DFT results

CuFeO (P4/nmm, tetragonal) by r2SCAN meta-GGA (remark: not the ground state; doubtful: it includes the strain energy of another functional's geometry) -> E_form -0.61 eV atom⁻¹